First-principles data

LDA gives a 2D form of SnAt2 an E_vac − E_CBM of 4.05 eV.